Simulation summary

pristine TiN (100) facet, surface Ti atom (bonded to 5 N, and to O of the adsorbate; 0.1 Å below the adsorbate-free surface's top heavy atom; one of 4 alike) beside intact adsorbed W(CO)6, surface coverage 0.86 nm⁻² by r2SCAN ΔSCF on r2SCAN+rVV10 geometries (remark: its lab check passed, but had no case like this) → ΔEB(Ti 2p3/2) relative to the substrate line 0.22 eV, initial-state component of the Ti 2p3/2 binding energy shift with respect to the substrate line 0.31 eV, final-state relaxation term in BE(Ti 2p3/2) − BE(substrate Ti 2p3/2) -0.09 eV
bare C54-TiSi2(001), surface Ti atom (bonded to 7 Si, and to O of the adsorbate; 0.1 Å above the adsorbate-free surface's top heavy atom) beside intact adsorbed AlMe2(OiPr), coverage 0.64 per nm² by r2SCAN ΔSCF on r2SCAN+rVV10 geometries (remark: its lab check passed, but had no case like this; the thin slab distorts; the surface is metastable, as it has a lower form; a bond of the surface opens) → ΔEB(Ti 2p3/2) relative to the substrate line 0.82 eV, initial-state component of the Ti 2p3/2 binding energy shift with respect to the substrate line 1.16 eV, final-state relaxation term in BE(Ti 2p3/2) − BE(substrate Ti 2p3/2) -0.34 eV